Simulation summary

* diamond cubic silicon, Ptᵢ center, charge +1, spin 1/2, about C2h symmetry, nucleus: Si with 4 Si at 2.36 to 2.37 Å, 5.96 Å from the atom with the most spin, mean of 4 alike: HSE06 (remark: probably depends on the cell's size; the isotropic part lacks core polarization) principal ²⁹Si hyperfine value (smallest in size) -0.27 MHz, principal ²⁹Si hyperfine value (middle in size) -0.47 MHz, principal ²⁹Si hyperfine value (largest in size) -6.70 MHz